Simulation summary

According to HSE12s, the (11-20) facet of PdIrBaO6 (P312) (film thickness 10.5 Å) has a largest on-site spin moment of 0.762 Bohr magnetons. According to r²SCAN, the (101) facet of Cu2La3 (I4/mmm) (film thickness 10.7 Å) has an average nearest-neighbor distance of 3.023 Å, a z_max − z_min of the slab's atomic positions of 9.240 Å and a minimum nearest-neighbour distance of 2.890 Å. According to r2SCAN+rVV10, the (010) facet of Cr2Ag2SiS6 (C2/m) (film thickness 10.2 Å) (remark: not the ground state) has an electron affinity χ of 4.55 eV. According to vdW-DF-cx, GaRh4Ir2Mo (P4/mmm) (remark: doubtful: it includes the strain energy of another functional's geometry) has a ΔE_f of -0.31 eV atom⁻¹.